- hafnium(IV) carbide (HfC) (#225), solute Cd atoms, rich limits from the elemental reference phases or the onset of spontaneous vacancy formation, neglecting secondary compound phases: DFT-r2SCAN (remark: this method missed its lab check; this route is in doubt) equilibrium activation energy of diffusion by Hf vacancies, from its most stable site (Hf-rich) 12.06 eV, equilibrium activation energy of diffusion by Hf vacancies, from its most stable site (C-rich) 8.85 eV